Simulation summary

1. InBi3Te6 [R3m]: r2SCAN+rVV10 averaged Bi self-IFC 75 N/m, averaged In self-IFC 70 N/m, averaged Te self-IFC 70 N/m